Crystal & Case & Method & Remark & Aluminum-27 A-tensor principal value closest to zero [MHz] & ²⁷Al principal hyperfine constant Aii (middle in magnitude) [MHz] & Aluminum-27 A-tensor principal value with the largest magnitude [MHz] \\
\hline
2H-AlN & Hf–vacancy defect pair (Hf_Al–v_Al), charge -1, spin 1/2, about C1 symmetry, nucleus: Al with 4 N at 1.87 to 1.89 Å, 1.89 Å from the atom with the most spin & HSE06 & the isotropic part lacks core polarization & -23.3 & -26.8 & -27.3 \\